Crystal, Space group, System, Method, Remark, Result
non-crystalline In–Ga–Zn oxide with [In]:[Ga]:[Zn] = 1:3:2, -, "Ga atom (bonded to 3 O and 1 H; to 4 O without the defect; 1.74 Å from the defect) at an O vacancy holding two H (charge +2; as one H on metal and a hydroxyl; the missing O was bonded to 2 Ga and 1 Zn; nearest metals Ga at 1.9 Å, Ga at 2.0 Å, Zn at 2.9 Å, Ga at 3.3 Å and Ga at 3.3 Å)", LAK on r2SCAN geometries, such values missed their lab check; a learned potential made the glass, ⁷¹Ga NMR quadrupolar coupling parameter C_Q 25.2 MHz
surface decomposition of SiCl3I* to SiCl3* + I* on the Si termination of NiSi2(111), -, -, optB88-vdW//rev-vdW-DF2, not checked against measurements, "reaction energy relative to isolated adsorbed species, without coadsorbate interactions -1.22 eV"
aqueous cleavage of the Si-N bond of Si(NHSiH3)2(OH)-NHSiH3 (a cluster model of silicon nitride) by NH2OH (by its O), -, "3 further explicit waters, etchant at 1 mol/L, an alternative to the lowest path found, associative path", PBE0-D3(BJ)/SMD//B3LYP-D4, this method missed its lab check; ωB97M-V's Si-N barriers are far below those from measured etch rates, Gibbs free energy of activation ΔG‡ at 25 °C for the greatest climb from the reactants or any previously reached minimum 61.7 kJ/mol
non-crystalline In–Ga–Zn oxide with [In]:[Ga]:[Zn] = 4:1:1, -, "O atom (bonded to 2 In, 1 Ga and 1 Zn at 1.85 to 2.43 Å), defect-free, quenched sample 3", r²SCAN, such values missed their lab check; a learned potential made the glass, ¹⁷O QCC (C_Q) 3.46 MHz; EFG asymmetry parameter η 0.55
gaseous AsH3, -, name: arsine, binary-encounter-Bethe (BEB) theory on Hartree-Fock orbitals with an ωB97M-V threshold, not checked against measurements, maximum total electron-impact ionization cross section 5.26 Å²; position of the maximum in the electron ionisation cross-section 58 eV
Te monovacancy in a freestanding 2H-phase WTe2 monolayer, -, -, HSE, such values missed their lab check, "charge-state transition level (0/2+) referenced to the VBM -0.37 eV; charge-state transition level (0/2+) under the CBM 1.90 eV; Fermi-level position of the +2/0 charge-state transition, with the vacuum level as zero -5.37 eV; charge-state transition level (-/0) referenced to the VBM 1.32 eV; charge-state transition level (-/0) under the CBM 0.21 eV; Fermi-level position of the 0/-1 charge-state transition, with the vacuum level as zero -3.68 eV"
two-atom system of uncharged As and Tl in free space, -, "lowest electronic state found, relative to the separate atoms", scalar-relativistic Hartree-Fock, not checked against measurements, interaction energy at a separation of 0.8 Å 594.1 eV; interaction energy at a separation of 0.9 Å 366.4 eV; interaction energy at a separation of 1 Å 227.3 eV
TaN, #187, "F diffusing interstitially, at the highest saddle for diffusion along [001], F next to 3 N and 6 Ta", r²SCAN, "rough, from a coarse k-mesh", relaxation volume ΔV_rel 8.5 Å³
"(Mg, Ta) co-doped CaTiO3 perovskite (1 Mg and 2 Ta on Ti sites per 8 f.u.)", -, "lowest arrangement found, stress-free, space group P1, pseudocubic axes a ≤ b ≤ c", GGA-PBEsol, "not checked against measurements; the cell is polar, so this may be a frozen ferroelectric's response; includes local shifts around the defects", ionic polarization calculated from formal charges 4.9 μC/cm2
one Sn atom on free-standing pristine monolayer InSe, -, where it lands, r2SCAN+rVV10, this method missed its lab check, out-of-plane distance from the centre plane of the sheet 4.39 angstrom
Pca2₁ ZrO2 with 3.12% Nb on cation sites and 1.56% N on anion sites, -, "stress-free, one quasi-random Zr31NbO63N cell, uniform polarization reversal with oxygen crossing the cation planes, through Pbcm", GGA-PBEsol, the same calculation in r2SCAN+rVV10 missed its lab check; real films switch at far lower fields, "intrinsic coercive field from the maximum slope of the switching path, forward 14.5 MV/cm; ideal coercive field from the steepest point of the switching energy profile, backward 14.1 MV/cm"
Ru(0001) surface reaction CF3COCHCOCF3(ad) → CF2C(O)CHC(CF3)O(ad) + F(ad), -, hfac: hexafluoroacetylacetonate, RPBE//rev-vdW-DF2, not checked against measurements, "reaction energy relative to isolated adsorbed species, without coadsorbate interactions -0.45 eV"
amorphous Ta2O5 with 4.7×10¹⁴ OH/cm², -, "H2 adsorbed on a full inhibitor layer of butylphosphonic acid (bound by BuPO3H2 + OH* → PC4H10O3* + H2O; 4.7 per nm²), 1.27 nm² cell, gas at 10 Pa", transition-state theory on r2SCAN+rVV10, this method missed its lab check on layers' densities and losses; one patch of a glass that a learned potential made; the reference surface relaxed to a lower form; the slab has a lower form, "log10 of the equilibrium fractional coverage by the intact molecule at 250 °C, ignoring reactions -7.7"
"indium zinc oxide (amorphous, 1 In per 3 Zn)", -, "O atom (bonded to 1 In and 3 Zn; 3.58 Å from the defect) at an O vacancy holding one H (charge -1; as H on metal; the missing O was bonded to 3 In and 1 Zn; nearest metals In at 1.7 Å, Zn at 2.0 Å, Zn at 2.2 Å, Zn at 2.7 Å and Zn at 3.0 Å)", HSE06 on r2SCAN geometries, "such values missed their lab check; a learned potential made the glass; it may ionize in a larger cell; metals trap two of the electrons, and in HSE06 such forms are almost never as stable as charge +1; the sign means little, as η is near 1", ¹⁷O QCC (C_Q) 4.42 MHz
the aqueous half-reaction [WO(OH)3(H2O)2] + e⁻ ⇌ [W(OH)5(H2O)]⁻, -, -, ωB97M-V/SMD//B3LYP-D4 with no outer waters and a literature proton hydration energy, this method missed its lab check; the method's mean absolute error on like measurements is 0.49 V, standard half-cell reduction potential versus SHE -1.32 V
SiH2OH adsorbed on Si-terminated t-WSi2(112), -, -, optB88-vdW//rev-vdW-DF2, "the same calculation in rev-vdW-DF2 missed its lab check; some starts fell apart, so it may be short-lived", "ΔE_f (vs. H2O(g), SiH4(g), H2(g)) -1.66 eV"